DFT results

Within HSE06 on r²SCAN geometries, an O atom (bonded to 2 In and 1 Ga; to 2 In, 1 Ga and 1 Zn without the defect; 3.73 Å from the defect) at interstitial H (charge +1; as a hydroxyl; nearest metals In at 2.8 Å, Zn at 2.9 Å, In at 3.0 Å, Zn at 3.0 Å and In at 3.1 Å) in low-density non-crystalline InGaZnO₄ (mass density 5.24 g/cm³) (remark: such values missed their lab check; a learned potential made the glass; includes a lasting rearrangement of the glass) is found to have a quadrupole coupling C_Q of ¹⁷O of 5.47 MHz.